crystal	symmetry	case	theory	remark	result
VMoCoAgZnSi	P4/nmm	-	DFT (r2SCAN)	the magnetic order is undecided	magnetization M 0.3 μ_B/atom
LiCuIn2Te4	Pc	-	hybrid DFT (HSE06)	-	calculated min. direct gap 1.59 eV; calculated energy gap including spin-orbit interaction 1.32 eV
Sc<sub>7</sub>Zr<sub>2</sub>S<sub>11</sub>	P-1	-	DFT (r2SCAN)	-	ρ<sub>calc</sub> 3.69 g cm⁻³; formation energy with respect to competing phases 32 meV per atom; cohesion energy 5.72 eV/atom; density of states at the Fermi level 0.34 per eV per atom
CuTiS<sub>2</sub>	R3m	-	r2SCAN+rVV10	-	ρ<sub>calc</sub> 4.52 g cm⁻³; formation energy with respect to competing phases 72 meV per atom; cohesion energy 4.93 eV/atom; density of states at the Fermi level 0.45 per eV per atom
Co<sub>4</sub>H	Pm-3m	-	DFT (r2SCAN)	-	magnetization M 1.4 μ_B/atom
Nb<sub>2</sub>VO<sub>5</sub>	P2<sub>1</sub>/c	-	r2SCAN+U	-	mean atomic volume 11 A^3/atom
ordered Mg<sub>0.5</sub>Zn<sub>0.5</sub>O	P3m1	-	DFT (r2SCAN)	-	mean atomic volume 12 A^3/atom
Sc<sub>6</sub>Ni<sub>12</sub>Cu<sub>6</sub>Ga<sub>14</sub>Ge	R3	-	DFT (r2SCAN)	-	incompressibility 137 GPa
FrFe<sub>2</sub>Cl<sub>7</sub>	R-3m	-	r2SCAN+U	the magnetic order is undecided	magnetization M 0.0 μ_B/atom
Sr2N2S	P42/mmc	-	DFT (r2SCAN)	-	maximum local magnetic moment 0.27 μB; μ<sub>0M</sub> 0.00 T; E(lowest non-FM order) − E(FM) -116 meV per magnetic atom
K<sub>18</sub>BiP<sub>5</sub>	Cm	-	r2SCAN+rVV10	-	ρ<sub>calc</sub> 2.06 g cm⁻³; formation energy with respect to competing phases 9 meV per atom; cohesion energy 1.92 eV/atom
TiP<sub>2</sub>S<sub>6</sub>	Fdd2	-	DFT (r2SCAN)	-	magnetization M 0.0 μ_B/atom
YFeScCrN<sub>4</sub>	C2/m	-	DFT (r2SCAN)	-	ρ<sub>calc</sub> 5.63 g cm⁻³; formation energy with respect to competing phases 60 meV per atom; cohesion energy 5.67 eV/atom
MnRhBi<sub>3</sub>	Cmmm	double counting: fixed, kelvin: 600	PBEsol+DMFT at 600 K with a fixed double counting, paramagnetic	-	paramagnetic DMFT band gap 0.0 eV; largest long-lived local moment along one axis in paramagnetic DMFT 4.00 μB; highest DMFT-calculated instantaneous local moment along the quantization axis 4.08 μB
Mg<sub>5</sub>VO<sub>6</sub>	P-3m1	-	DFT (r2SCAN)	-	incompressibility 170 GPa
Fe<sub>2</sub>AlSb	P-3m1	-	r2SCAN+rVV10	-	ρ<sub>calc</sub> 6.41 g cm⁻³; formation energy with respect to competing phases 29 meV per atom; cohesion energy 4.23 eV/atom
Ba<sub>2</sub>Sr<sub>2</sub>BeO<sub>5</sub>	C2/m	-	DFT (r2SCAN)	-	mean atomic volume 16 A^3/atom
Mg<sub>10</sub>MnBi<sub>6</sub>Te<sub>2</sub>	Pm	-	r2SCAN+rVV10	-	incompressibility 33 GPa
CuBe2WN3	R3m	-	DFT (r2SCAN)	-	magnetization M 0.0 μ_B/atom
NaLi<sub>3</sub>Hg<sub>2</sub>O<sub>4</sub>	C222	-	hybrid DFT (HSE06)	-	calculated energy band gap 4.1 eV
RuSbS	P21/c	(100) surface	r2SCAN+rVV10	-	specific surface energy 1.5 J m⁻²
RbAgSnBi<sub>2</sub>	Pmc2<sub>1</sub>	-	DFT (r2SCAN)	-	mean atomic volume 34 A^3/atom
Ru2VO5	I41/amd	-	r2SCAN+U	-	magnetization M 0.1 μ_B/atom
SrCaZrTe<sub>4</sub>	P2/m	-	DFT (r2SCAN)	-	ρ<sub>calc</sub> 4.65 g cm⁻³; formation energy with respect to competing phases 60 meV per atom; cohesion energy 4.19 eV/atom